Computed values

HfN (Fm-3m), I(i) defect, energetically most favorable site, I dislodges N and takes its place, 6 Hf and 12 N around I, host N moved off regular sites by r²SCAN => shortest I-Hf distance 2.59 Å, shortest I-N distance 3.11 Å, distance of I from the nearest ideal N site (a vacated one) 0.12 Å